Simulation summary

| crystal | space group | system | functional | result |
|---|---|---|---|---|
| lanthanum vanadate (LaVO<sub>4</sub>) | P4/nbm, #125 | (100) face, film thickness 11.5 Å | DFT-r2SCAN | electron affinity (EA) 4.0 eV |
| Au4 Si4 Y3 | Immm, #71 | neutral gold antisite on the silicon site (3-fold site), 33 atoms per supercell, pure elements as reference | DFT-r2SCAN | formation energy 0.9 eV |
| B4 Nb3 | Immm, #71 | (010) face, film thickness 4.9 Å | DFT-r2SCAN | DOS within ~0.2 eV of E<sub>F</sub> 0.652 states/eV per atom |
| B2 Ti2 W1 | - | film, in (100) orientation,, ~9 Å thick, indexed on the ordered crystal's axes, outermost Ti replaced by Sc | DFT-HSE06 | computed bandgap energy 0.0 eV |